Relaxed structures from a DFT study of InAs (F-43m); in uniaxial strain normal to (111)

They can include metastable forms, forms that only their symmetry keeps from distorting, and reference structures, such as a clean host or a free molecule. Many lattices were held, and may come from another functional.

The crystal (InAs), relaxed in r2SCAN with its uniaxial tensile strain held at 1.2% and no other strain:
{"group": "R3m", "cell": {"a": 4.32, "c": 10.71}, "sites": [["As", "3a", 0, 0, 0.7506], ["In", "3a", 0, 0, 0.9994]]}

The crystal (InAs), relaxed in r2SCAN with its uniaxial tensile strain held at 3% and no other strain:
{"group": "R3m", "cell": {"a": 4.32, "c": 10.9}, "sites": [["As", "3a", 0, 0, 0.7514], ["In", "3a", 0, 0, 0.9986]]}

The crystal (InAs), relaxed in r2SCAN with its uniaxial tensile strain held at 6% and no other strain:
{"group": "R3m", "cell": {"a": 4.32, "c": 11.218}, "sites": [["As", "3a", 0, 0, 0.7524], ["In", "3a", 0, 0, 0.9976]]}

The crystal (InAs), relaxed in r2SCAN with its uniaxial tensile strain held at 9% and no other strain:
{"group": "R3m", "cell": {"a": 4.32, "c": 11.535}, "sites": [["As", "3a", 0, 0, 0.7527], ["In", "3a", 0, 0, 0.9973]]}

The crystal (InAs), relaxed in r2SCAN with its uniaxial tensile strain held at 12% and no other strain:
{"group": "R3m", "cell": {"a": 4.32, "c": 11.853}, "sites": [["As", "3a", 0, 0, 0.7524], ["In", "3a", 0, 0, 0.9976]]}

The crystal (InAs), relaxed in r2SCAN with its uniaxial tensile strain held at 18% and no other strain:
{"group": "R3m", "cell": {"a": 4.32, "c": 12.488}, "sites": [["As", "3a", 0, 0, 0.7489], ["In", "3a", 0, 0, 0.0011]]}

The crystal (InAs), relaxed in r2SCAN with its uniaxial tensile strain held at 15% and no other strain:
{"group": "R3m", "cell": {"a": 4.32, "c": 12.17}, "sites": [["As", "3a", 0, 0, 0.7511], ["In", "3a", 0, 0, 0.9989]]}

The crystal (InAs), relaxed in PBEsol with its uniaxial tensile strain held at 1.2% and no other strain:
{"group": "R3m", "cell": {"a": 4.304, "c": 10.669}, "sites": [["As", "3a", 0, 0, 0.7507], ["In", "3a", 0, 0, 0.9993]]}

The crystal (InAs), relaxed in PBEsol with its uniaxial tensile strain held at 3% and no other strain:
{"group": "R3m", "cell": {"a": 4.304, "c": 10.858}, "sites": [["As", "3a", 0, 0, 0.7515], ["In", "3a", 0, 0, 0.9985]]}

The crystal (InAs), relaxed in PBEsol with its uniaxial tensile strain held at 6% and no other strain:
{"group": "R3m", "cell": {"a": 4.304, "c": 11.175}, "sites": [["As", "3a", 0, 0, 0.7525], ["In", "3a", 0, 0, 0.9975]]}

The crystal (InAs), relaxed in PBEsol with its uniaxial tensile strain held at 9% and no other strain:
{"group": "R3m", "cell": {"a": 4.304, "c": 11.491}, "sites": [["As", "3a", 0, 0, 0.753], ["In", "3a", 0, 0, 0.997]]}

The crystal (InAs), relaxed in PBEsol with its uniaxial tensile strain held at 12% and no other strain:
{"group": "R3m", "cell": {"a": 4.304, "c": 11.807}, "sites": [["As", "3a", 0, 0, 0.7528], ["In", "3a", 0, 0, 0.9972]]}

The crystal (InAs), relaxed in PBEsol with its uniaxial tensile strain held at 15% and no other strain:
{"group": "R3m", "cell": {"a": 4.304, "c": 12.123}, "sites": [["As", "3a", 0, 0, 0.7519], ["In", "3a", 0, 0, 0.9981]]}

The crystal (InAs), relaxed in PBEsol with its uniaxial tensile strain held at 18% and no other strain:
{"group": "R3m", "cell": {"a": 4.304, "c": 12.44}, "sites": [["As", "3a", 0, 0, 0.7499], ["In", "3a", 0, 0, 0.0001]]}

The crystal (InAs), relaxed in PBEsol with its uniaxial tensile strain held at 21% and no other strain:
{"group": "R3m", "cell": {"a": 4.304, "c": 12.756}, "sites": [["As", "3a", 0, 0, 0.7469], ["In", "3a", 0, 0, 0.0031]]}

The crystal (InAs), relaxed in PBEsol with its uniaxial tensile strain held at 16.14% and no other strain:
{"group": "R3m", "cell": {"a": 4.304, "c": 12.244}, "sites": [["As", "3a", 0, 0, 0.7511], ["In", "3a", 0, 0, 0.9989]]}

The crystal (InAs), relaxed in RPBE with its uniaxial tensile strain held at 1.2% and no other strain:
{"group": "R3m", "cell": {"a": 4.423, "c": 10.964}, "sites": [["As", "3a", 0, 0, 0.7505], ["In", "3a", 0, 0, 0.9995]]}

The crystal (InAs), relaxed in RPBE with its uniaxial tensile strain held at 3% and no other strain:
{"group": "R3m", "cell": {"a": 4.423, "c": 11.159}, "sites": [["As", "3a", 0, 0, 0.7512], ["In", "3a", 0, 0, 0.9988]]}

The crystal (InAs), relaxed in RPBE with its uniaxial tensile strain held at 6% and no other strain:
{"group": "R3m", "cell": {"a": 4.423, "c": 11.484}, "sites": [["As", "3a", 0, 0, 0.7519], ["In", "3a", 0, 0, 0.9981]]}

The crystal (InAs), relaxed in RPBE with its uniaxial tensile strain held at 9% and no other strain:
{"group": "R3m", "cell": {"a": 4.423, "c": 11.809}, "sites": [["As", "3a", 0, 0, 0.7521], ["In", "3a", 0, 0, 0.9979]]}

The crystal (InAs), relaxed in RPBE with its uniaxial tensile strain held at 12% and no other strain:
{"group": "R3m", "cell": {"a": 4.423, "c": 12.134}, "sites": [["As", "3a", 0, 0, 0.7515], ["In", "3a", 0, 0, 0.9985]]}

The crystal (InAs), relaxed in RPBE with its uniaxial tensile strain held at 18% and no other strain:
{"group": "R3m", "cell": {"a": 4.423, "c": 12.784}, "sites": [["As", "3a", 0, 0, 0.747], ["In", "3a", 0, 0, 0.003]]}

The crystal (InAs), relaxed in RPBE with its uniaxial tensile strain held at 16.5% and no other strain:
{"group": "R3m", "cell": {"a": 4.423, "c": 12.622}, "sites": [["As", "3a", 0, 0, 0.7484], ["In", "3a", 0, 0, 0.0016]]}

The crystal (InAs), relaxed in RPBE with its uniaxial tensile strain held at 15.75% and no other strain:
{"group": "R3m", "cell": {"a": 4.423, "c": 12.54}, "sites": [["As", "3a", 0, 0, 0.7491], ["In", "3a", 0, 0, 0.0009]]}

The crystal (InAs), relaxed in RPBE with its uniaxial tensile strain held at 15% and no other strain:
{"group": "R3m", "cell": {"a": 4.423, "c": 12.459}, "sites": [["As", "3a", 0, 0, 0.7497], ["In", "3a", 0, 0, 0.0003]]}

The crystal (InAs), relaxed in RPBE with its uniaxial tensile strain held at 13.99% and no other strain:
{"group": "R3m", "cell": {"a": 4.423, "c": 12.35}, "sites": [["As", "3a", 0, 0, 0.7504], ["In", "3a", 0, 0, 0.9996]]}
